Ca2Ni3Rh3Ga4 (P6/mmm) | a learned potential, on a structure that the potential relaxed and DFT didn't | equilibrium volume V0 from ML force field relaxation only (no DFT relaxation) 16.15 A^3/atom | energy of formation ΔEf from a machine-learned interatomic potential at the geometry optimized with that potential rather than DFT -0.550 eV/atom | ML-potential decomposition energy (negative if stable, structure relaxed by the potential and not by DFT) 34 meV/atom
Y4N2Te3 (No. 62) | a learned potential, on a structure that the potential relaxed and DFT didn't | equilibrium volume V0 from ML force field relaxation only (no DFT relaxation) 24.74 A^3/atom | energy of formation ΔEf from a machine-learned interatomic potential at the geometry optimized with that potential rather than DFT -1.759 eV/atom | ML-potential decomposition energy (negative if stable, structure relaxed by the potential and not by DFT) 28 meV/atom
Sr2Cu2BN3 (P4/mmm) | a learned potential, on a structure that the potential relaxed and DFT didn't | equilibrium volume V0 from ML force field relaxation only (no DFT relaxation) 16.15 A^3/atom | energy of formation ΔEf from a machine-learned interatomic potential at the geometry optimized with that potential rather than DFT -0.700 eV/atom | ML-potential decomposition energy (negative if stable, structure relaxed by the potential and not by DFT) 74 meV/atom
LaSc8Ge2S8 (No. 10) | a learned potential, on a structure that the potential relaxed and DFT didn't | equilibrium volume V0 from ML force field relaxation only (no DFT relaxation) 20.21 A^3/atom | energy of formation ΔEf from a machine-learned interatomic potential at the geometry optimized with that potential rather than DFT -1.895 eV/atom | ML-potential decomposition energy (negative if stable, structure relaxed by the potential and not by DFT) 36 meV/atom
Li2MgAl10O16F2 (No. 164) | a learned potential, on a structure that the potential relaxed and DFT didn't | equilibrium volume V0 from ML force field relaxation only (no DFT relaxation) 10.54 A^3/atom | energy of formation ΔEf from a machine-learned interatomic potential at the geometry optimized with that potential rather than DFT -3.404 eV/atom | ML-potential decomposition energy (negative if stable, structure relaxed by the potential and not by DFT) 52 meV/atom
CsTa6Te4 (No. 123) | a learned potential, on a structure that the potential relaxed and DFT didn't | equilibrium volume V0 from ML force field relaxation only (no DFT relaxation) 25.97 A^3/atom | energy of formation ΔEf from a machine-learned interatomic potential at the geometry optimized with that potential rather than DFT -0.370 eV/atom | ML-potential decomposition energy (negative if stable, structure relaxed by the potential and not by DFT) 81 meV/atom
BaSc3ZnAl10Si2 (No. 123) | a learned potential, on a structure that the potential relaxed and DFT didn't | equilibrium volume V0 from ML force field relaxation only (no DFT relaxation) 18.42 A^3/atom | energy of formation ΔEf from a machine-learned interatomic potential at the geometry optimized with that potential rather than DFT -0.364 eV/atom | ML-potential decomposition energy (negative if stable, structure relaxed by the potential and not by DFT) 67 meV/atom
LiGe2 (P-3m1) | a learned potential, on a structure that the potential relaxed and DFT didn't | equilibrium volume V0 from ML force field relaxation only (no DFT relaxation) 19.37 A^3/atom | energy of formation ΔEf from a machine-learned interatomic potential at the geometry optimized with that potential rather than DFT -0.122 eV/atom | ML-potential decomposition energy (negative if stable, structure relaxed by the potential and not by DFT) 69 meV/atom
CsSc4Fe2Te2 (No. 123) | a learned potential, on a structure that the potential relaxed and DFT didn't | equilibrium volume V0 from ML force field relaxation only (no DFT relaxation) 25.31 A^3/atom | energy of formation ΔEf from a machine-learned interatomic potential at the geometry optimized with that potential rather than DFT -0.675 eV/atom | ML-potential decomposition energy (negative if stable, structure relaxed by the potential and not by DFT) 56 meV/atom
LaZr2RuSn (No. 129) | a learned potential, on a structure that the potential relaxed and DFT didn't | equilibrium volume V0 from ML force field relaxation only (no DFT relaxation) 24.06 A^3/atom | energy of formation ΔEf from a machine-learned interatomic potential at the geometry optimized with that potential rather than DFT -0.630 eV/atom | ML-potential decomposition energy (negative if stable, structure relaxed by the potential and not by DFT) 66 meV/atom
CuZnSiBO5 (No. 82) | a learned potential, on a structure that the potential relaxed and DFT didn't | equilibrium volume V0 from ML force field relaxation only (no DFT relaxation) 14.38 A^3/atom | energy of formation ΔEf from a machine-learned interatomic potential at the geometry optimized with that potential rather than DFT -2.235 eV/atom | ML-potential decomposition energy (negative if stable, structure relaxed by the potential and not by DFT) 114 meV/atom
Ca4V2O9 (P21/c) | a learned potential, on a structure that the potential relaxed and DFT didn't | equilibrium volume V0 from ML force field relaxation only (no DFT relaxation) 13.66 A^3/atom | energy of formation ΔEf from a machine-learned interatomic potential at the geometry optimized with that potential rather than DFT -3.028 eV/atom | ML-potential decomposition energy (negative if stable, structure relaxed by the potential and not by DFT) 32 meV/atom
K2ZnO2 (No. 139) | a learned potential, on a structure that the potential relaxed and DFT didn't | equilibrium volume V0 from ML force field relaxation only (no DFT relaxation) 19.89 A^3/atom | energy of formation ΔEf from a machine-learned interatomic potential at the geometry optimized with that potential rather than DFT -1.486 eV/atom | ML-potential decomposition energy (negative if stable, structure relaxed by the potential and not by DFT) 72 meV/atom
CsCo3S4 (P6/mmm) | a learned potential, on a structure that the potential relaxed and DFT didn't | equilibrium volume V0 from ML force field relaxation only (no DFT relaxation) 22.39 A^3/atom | energy of formation ΔEf from a machine-learned interatomic potential at the geometry optimized with that potential rather than DFT -0.646 eV/atom | ML-potential decomposition energy (negative if stable, structure relaxed by the potential and not by DFT) 63 meV/atom
Cd8Zn23InNTe31 (No. 1) | a learned potential, on a structure that the potential relaxed and DFT didn't | equilibrium volume V0 from ML force field relaxation only (no DFT relaxation) 28.96 A^3/atom | energy of formation ΔEf from a machine-learned interatomic potential at the geometry optimized with that potential rather than DFT -0.531 eV/atom | ML-potential decomposition energy (negative if stable, structure relaxed by the potential and not by DFT) 26 meV/atom
BaLa2Ni2B2ON2 (No. 139) | a learned potential, on a structure that the potential relaxed and DFT didn't | equilibrium volume V0 from ML force field relaxation only (no DFT relaxation) 14.47 A^3/atom | energy of formation ΔEf from a machine-learned interatomic potential at the geometry optimized with that potential rather than DFT -1.313 eV/atom | ML-potential decomposition energy (negative if stable, structure relaxed by the potential and not by DFT) 56 meV/atom
Sc3RuBr4 (No. 62) | a learned potential, on a structure that the potential relaxed and DFT didn't | equilibrium volume V0 from ML force field relaxation only (no DFT relaxation) 25.42 A^3/atom | energy of formation ΔEf from a machine-learned interatomic potential at the geometry optimized with that potential rather than DFT -1.441 eV/atom | ML-potential decomposition energy (negative if stable, structure relaxed by the potential and not by DFT) 45 meV/atom
Na6Zn3As4O16 (No. 1) | a learned potential, on a structure that the potential relaxed and DFT didn't | equilibrium volume V0 from ML force field relaxation only (no DFT relaxation) 14.50 A^3/atom | energy of formation ΔEf from a machine-learned interatomic potential at the geometry optimized with that potential rather than DFT -1.865 eV/atom | ML-potential decomposition energy (negative if stable, structure relaxed by the potential and not by DFT) 20 meV/atom
LiMgZnInS4 (No. 11) | a learned potential, on a structure that the potential relaxed and DFT didn't | equilibrium volume V0 from ML force field relaxation only (no DFT relaxation) 19.18 A^3/atom | energy of formation ΔEf from a machine-learned interatomic potential at the geometry optimized with that potential rather than DFT -1.187 eV/atom | ML-potential decomposition energy (negative if stable, structure relaxed by the potential and not by DFT) 77 meV/atom
Ga5O6 (No. 12) | a learned potential, on a structure that the potential relaxed and DFT didn't | equilibrium volume V0 from ML force field relaxation only (no DFT relaxation) 12.24 A^3/atom | energy of formation ΔEf from a machine-learned interatomic potential at the geometry optimized with that potential rather than DFT -1.949 eV/atom | ML-potential decomposition energy (negative if stable, structure relaxed by the potential and not by DFT) 126 meV/atom
La2Y7Al7O24 (No. 2) | a learned potential, on a structure that the potential relaxed and DFT didn't | equilibrium volume V0 from ML force field relaxation only (no DFT relaxation) 10.85 A^3/atom | energy of formation ΔEf from a machine-learned interatomic potential at the geometry optimized with that potential rather than DFT -3.723 eV/atom | ML-potential decomposition energy (negative if stable, structure relaxed by the potential and not by DFT) 86 meV/atom
Co2ZnSi (No. 123) | a learned potential, on a structure that the potential relaxed and DFT didn't | equilibrium volume V0 from ML force field relaxation only (no DFT relaxation) 11.02 A^3/atom | energy of formation ΔEf from a machine-learned interatomic potential at the geometry optimized with that potential rather than DFT -0.350 eV/atom | ML-potential decomposition energy (negative if stable, structure relaxed by the potential and not by DFT) -12 meV/atom
Ba2PtIn (No. 38) | a learned potential, on a structure that the potential relaxed and DFT didn't | equilibrium volume V0 from ML force field relaxation only (no DFT relaxation) 34.09 A^3/atom | energy of formation ΔEf from a machine-learned interatomic potential at the geometry optimized with that potential rather than DFT -0.541 eV/atom | ML-potential decomposition energy (negative if stable, structure relaxed by the potential and not by DFT) 79 meV/atom
Pt4Be (I4/m) | a learned potential, on a structure that the potential relaxed and DFT didn't | equilibrium volume V0 from ML force field relaxation only (no DFT relaxation) 13.54 A^3/atom | energy of formation ΔEf from a machine-learned interatomic potential at the geometry optimized with that potential rather than DFT -0.262 eV/atom | ML-potential decomposition energy (negative if stable, structure relaxed by the potential and not by DFT) 75 meV/atom